First-principles data

compound & space group & system & theory & remark & result \\
\hline
Ga₇InS₂Se₆ & P3m1, No. 156 & - & optB86b-vdW & - & theoretical band gap E_g 0.9 eV \\
barium iridium palladium oxide BaIrPdO₆ & P312, No. 149 & -2.4% (0001) biaxial strain & r2SCAN & - & total magnetic moment per atom 0.3 μB per atom \\
Ga₅PSb₄ & Cm, No. 8 & - & PET-OMAD-S (machine-learned potential) & - & bulk modulus B_0 53 GPa \\
NbRu₅Al₄ intermetallic & P4/mmm, No. 123 & - & PET-MAD-S 1.6 (machine-learned potential) & - & lowest q = 0 optical phonon frequency ν_opt (minus sign if imaginary) 73.68 cm⁻¹ \\
titanium indium boride Ti₃InB & Pm3̄m, No. 221 & - & PBEsol & - & bulk modulus B_0 135 GPa \\
Ca2Mg3Al & R-3m & - & AM05 & - & lowest q = 0 optical phonon frequency ν_opt (minus sign if imaginary) 129.4 cm⁻¹ \\
CdHg₃STe₃ & Amm2, No. 38 & -0.8% (001) biaxial strain & PET-OMAD-S (machine-learned potential) & - & volume 32 Å³ per atom \\
Na2H2Cl3F & Pm & - & r2SCAN+D3(BJ)-ATM & - & highest Γ-point phonon frequency of the simulation cell 2597 cm⁻¹ \\
CsKAl₂Pb₂ intermetallic & P4mm, No. 99 & at the lattice parameters of CsKIn₂Pb₂ & AM05 & doubtful & N(E) within ~0.2 eV of E_F 0.363 states/eV per atom \\
Cr₃Al intermetallic & Fm3̄m, No. 225 & - & r2SCAN+rVV10 & doubtful & max. atomic spin moment m_s 2.768 μB \\
CaIrAg intermetallic & Imma, No. 74 & - & vdW-DF-cx & doubtful: it includes the strain energy of another functional's geometry & ΔE_f -0.2 eV/atom \\
silver tin gallium fluoride AgSnGaF₆ & P312, No. 149 & 15 GPa & PET-OMat-S (machine-learned potential) & - & volume 13 Å³ per atom \\
magnesium cadmium sulfide MgCdS₂ & P4̄m2, No. 115 & -1.2% (001) biaxial strain & r2SCAN & - & volume 24 Å³ per atom \\
La2Y2O4TeSe & Amm2 & +2% biaxial strain in the (001) plane, other dimensions held & MACE-MPA-0+D3(BJ) (machine-learned potential) & - & energy difference ΔE with respect to the unstrained lattice 10.32 meV per atom; average in-plane stress (tensile positive) 4.054 GPa \\
Hf₂NiAl intermetallic & Pmm2, No. 25 & - & HSE06 & - & volume 18 Å³ per atom \\
scandium aluminum nitride ScAl₃N₄ & Amm2, No. 38 & 8 GPa & LAK & - & volume 11 Å³ per atom \\
copper mercury indium selenide CuHg₂InSe₄ & I4̄2m, No. 121 & at the lattice parameters of CuHg₂GaSe₄ & PET-OMat-S (machine-learned potential) & - & lowest q = 0 optical phonon frequency ν_opt (minus sign if imaginary) 25.64 cm⁻¹ \\
TaMoVCrC2 & P4mm & +2% uniaxial strain along [110] & r2SCAN & - & a 3.129 Å; unit-cell parameter c 7.104 Å; ρ_calc 9.643 g/cm3; mean nearest-neighbour distance 2.015 Å; shortest Ta–neighbor distance in the first coordination shell 2.143 Å; maximum first-shell bond length around tantalum 2.237 Å \\
Pd₂AuIn₃ intermetallic & P3̄m1, No. 164 & - & r2SCAN & - & lowest q = 0 optical phonon frequency ν_opt (minus sign if imaginary) 45.71 cm⁻¹ \\
BaCaAuGa intermetallic & R3m, No. 160 & at the lattice parameters of BaCaIrGa & r2SCAN & - & out-of-plane (c-axis) ρλ product 27.61 10⁻¹⁶ Ω m² \\
cesium azide (CsN₃) & R3̄m, No. 166 & - & r2SCAN & - & volume 28 Å³ per atom \\
half-Heusler lithium zinc arsenide & F4̄3m, No. 216 & - & PBEsol & - & Voigt-Reuss-Hill Poisson ratio ν_VRH 0.207; polycrystalline longitudinal sound velocity 4.979 km s⁻¹; polycrystalline transverse sound velocity 3.026 km s⁻¹; θ_D from elastic constants 387.5 K \\
B₂In₂PSb₃ & R3m, No. 160 & - & LDA & - & ΔE_f 0.3 eV/atom \\
Zr3Co6AlIn2 & Immm & - & PBEsol & - & theoretical band gap E_g 0.0 eV \\
Ag2InGaSe4 & I-42m & - & HSE06 & - & CBM effective mass 0.10 m₀ \\
BaHgGa2Al & I-4m2 & on the lattice of BaZnGa2Al & r2SCAN & without LO-TO splitting & highest Γ-point phonon frequency 248 cm⁻¹ \\
BiSbGeO5 & Cm & +2.4% uniaxial strain along [001] & r2SCAN & - & lowest q = 0 optical phonon frequency ν_opt (minus sign if imaginary) 14.77 cm⁻¹; mean electronic dielectric constant ε_∞ 4.685; directionally averaged long-wavelength refractive index 2.164 \\
Ti2TaNbCu8 & C2/m & -1% biaxial strain in the (010) plane & HSE06 & - & volume 13 Å³ per atom \\
POF & Pna21 & - & rVV10 & - & lowest q = 0 optical phonon frequency ν_opt (minus sign if imaginary) 30.16 cm⁻¹ \\
Br₃ClS₄Zr₂ & P1, No. 1 & - & HSE06+D3(BJ) & - & theoretical band gap E_g 2.3 eV \\
tantalum niobium antimonide TaNb₂Sb₃ & Imm2, No. 44 & 6 GPa & SG4 & - & volume 20 Å³ per atom \\
magnesium mercury zinc telluride MgHg₂Zn₂Te₅ & Imm2, No. 44 & - & PBEsol & without LO-TO splitting & highest Γ-point phonon frequency 277 cm⁻¹ \\